Computed values

crystal & system & theory & remark & armchair component of the metal polar displacement at path length s = 0.16 Å [angstrom] & armchair component of the metal polar displacement at path length s = 0.3 Å [angstrom] & armchair component of the metal polar displacement at path length s = 0.47 Å [angstrom] & armchair component of the metal polar displacement at path length s = 0.63 Å [angstrom] & armchair component of the metal polar displacement at path length s = 0.78 Å [angstrom] & armchair component of the metal polar displacement at path length s = 0.96 Å [angstrom] \\
\hline
2D Si2SeTe (SnS prototype), top Si+Se, bottom Si+Te & uniform ferroelectric switching at fixed lattice constants, s = path length over every atom & r2SCAN+rVV10 & not checked against measurements & 0.39 & 0.28 & 0.14 & 0.01 & -0.09 & -0.22 \\